At the GGA-PBEsol level, the (112̄0) rhombohedral CaRhSb₂ surface in R3m (4.3 Å thick) shows a DOS near EF (about ±0.2 eV) of 0.960 states/eV per atom.

According to DFT-LDA, trigonal ZrAgAl in P31m has a DOS near EF (about ±0.4 eV) of 0.567 states/eV per atom.

At the DFT-LDA level, monoclinic Tl₂ZrBr₆ in C2/m shows a directional harmonic mean hole mass ⟨1/mh*⟩⁻¹ of 1.117 m0.

At the GGA-PBEsol level, Co_Se⁰ in cubic CoPSe in P2₁3 (periodic cell with 48 atoms) (remark: doubtful) shows a calculated maximum bandgap in the neighbourhood of the Fermi energy of 0.382 eV.

According to GGA-PBEsol, Ba substituting for Sr in SrCaAu2Sn2 in P-3m1 (1 in 6) has a cell length a of 4.784 angstrom, a length of lattice vector c of 7.558 angstrom, a ⟨dNN⟩ (dopant site, 14-fold coordination) of 3.610 angstrom and a relative change in mean atomic volume of 1.236 %.

According to mBEEF, V_La⁰ in tetragonal MgLaSn in P4/nmm (relative to the pure elements, supercell of 24 atoms) (remark: doubtful: it includes the strain energy of another functional's geometry) has a formation energy E_f of 2.2 eV.

At the r2SCAN meta-GGA level, the (100) orthorhombic LiO₃ surface in Imm2 (4.1 Å thick) shows a DOS near EF (about ±0.2 eV) of 0.682 states/eV per atom.

According to HSE06 hybrid DFT, the (110) tetragonal ordered ZrIn₀.₅Al₀.₅ surface in P4/mmm (8.6 Å thick) has a DOS near EF (about ±0.2 eV) of 0.637 states/eV per atom.

According to SOGGA, tetragonal LiUN₂ in I4₁/amd has a DOS near EF (about ±0.4 eV) of 0.912 states/eV per atom, a spin polarisation near the Fermi level of 65.60 % and a largest single-site spin moment (m_max) of 1.012 Bohr magnetons.

At the GGA-PBEsol level, a two-dimensional (2D) nanosheet of W₂MoS₄Te₂ (remark: doubtful) shows a CBM depth below vacuum of 3.3 eV.

At the HSEsol+SOC level, the (100) tetragonal ordered In₀.₄Ga₀.₆P surface in I4̄m2 (7.9 Å thick) (remark: doubtful: it includes the strain energy of another functional's geometry) shows a γ_surf of 0.8 J/m2.

At the HSE06 hybrid DFT level, Al_Ti in A15 Ti₃Ir in Pm3̄n (on 1 of 24 sublattice sites) shows a DOS near EF (about ±0.4 eV) of 0.774 states/eV per atom.

At the MGGAC level, the (100) surface of Ra2PdO3 in Immm (7.9 Å film) shows a CBM depth below vacuum of 1.6 eV.

According to r2SCAN meta-GGA, Ge_Al in hexagonal In₂AlN₃ in P6₃mc (on 1 of 8 sublattice sites) (remark: doubtful) has a substitution energy of 3.2 eV.

At the PBEsol+D3(BJ) level, Ge substituting for Sb in In4P2AsSb in P-4m2 (1 in 4) shows a calculated ε(lowest unoccupied) − ε(highest occupied) of 0.000 eV.

At the GGA-PBEsol level, orthorhombic LaPdSi in Fdd2 shows a calculated VBM–CBM gap of 0.0 eV.

At the r2SCAN meta-GGA level, V_O⁰ (site 1 of 3) in orthorhombic HfSn₃O₈ in Immm (periodic cell with 24 atoms) shows a calculated maximum bandgap in the neighbourhood of the Fermi energy of 0.884 eV and a calculated ε(lowest unoccupied) − ε(highest occupied) of 0.884 eV.

According to SevenNet-0 (machine-learned potential), triclinic RuIr₃Co₂ in P1̄ (remark: not the ground state) has a K0 of 272 GPa.

At the GGA-PBEsol level, Mg2Au3Ag3Hg in Cm shows a DOS near EF (about ±0.4 eV) of 0.276 states/eV per atom.

At the r²SCAN+SOC level, Y_Ag⁰ in tetragonal Y₂Pd₅Ag in I4/mmm (periodic cell with 32 atoms) shows a DOS near EF (about ±0.4 eV) of 0.277 states/eV per atom.

At the GGA-PBEsol level, a neutral H interstitial in Ni3Au4 in I4/mmm (35-atom cell) shows a DOS near EF (about ±0.4 eV) of 1.130 states/eV per atom, a spin polarisation near the Fermi level of -22.16 %, a net spin magnetic moment per cell of 3.797 Bohr magnetons and a largest single-site spin moment (m_max) of 0.481 Bohr magnetons.

According to r²SCAN+SOC, Te_Se in rocksalt ScSe (on 1 of 16 sublattice sites) has a substitution energy of 1.3 eV.

According to r2SCAN meta-GGA, N_C (site 4 of 5) in trigonal GeC in P3m1 (on 1 of 15 sublattice sites) has a substitution energy of 0.7 eV.

According to LDA+U+SOC, the (0001) surface of NpCl3 in P63/m (4.2 Å film) has a net magnetization of 0.9 Bohr magnetons per atom.

At the GGA-PBEsol level, B substituting for C (4-fold site) in SnSi7C2Ge6 in Cm (1 in 6) shows a cell length a of 6.534 angstrom, a b of 3.773 angstrom, a length of lattice vector c of 25.01 angstrom, a mean separation between the doped site and its nearest neighbour (NN) of 1.968 angstrom and a relative change in mean atomic volume of 0.418 %.

According to GGA-PBEsol, the (110) cubic NpTe surface in Fm3̄m (4.3 Å thick) has a DOS near EF (about ±0.2 eV) of 4.066 states/eV per atom, a spin polarisation near the Fermi level of 99.83 % and a largest single-site spin moment (m_max) of 4.142 Bohr magnetons.

At the r2SCAN meta-GGA level, S_Si⁰ in tetragonal Li₂RaSiS₄ in I4̄2m (periodic cell with 32 atoms) shows a calculated maximum bandgap in the neighbourhood of the Fermi energy of 1.407 eV and a calculated ε(lowest unoccupied) − ε(highest occupied) of 1.407 eV.

According to rVV10, monoclinic ordered Hf₀.₅Ti₀.₅Se₁.₇₅Te₀.₂₅ in Pm has an average volume per atom of 25 Å3/atom.

According to r2SCAN meta-GGA, a two-dimensional (2D) nanosheet of monoclinic HfVS₂Se₂ in Pm (1 monolayer) has a DOS near EF (about ±0.2 eV) of 0.265 states/eV per atom, a spin polarisation near the Fermi level of 65.89 % and a largest single-site spin moment (m_max) of 1.341 Bohr magnetons.

At the r2SCAN meta-GGA level, V_Si⁰ (site 5 of 5) in tetragonal ordered Ge₀.₂₅Si₀.₇₅ in P4̄m2 (48-atom simulation cell, Si-rich chemical potentials) shows a formation energy E_f of 2.9 eV.

According to SevenNet-0 (machine-learned potential), NbRu3Ni2Al4 in Amm2 has an average volume per atom of 14 Å3/atom.

According to PBEsol+DMFT, Ta_Nb in cubic perovskite BaNbO₃ (on 1 of 8 sublattice sites) has a largest long-lived d-shell local moment in the paramagnetic state of 0.240 Bohr magnetons and a maximum short-time (τ = 0) d-shell moment of 1.511 Bohr magnetons.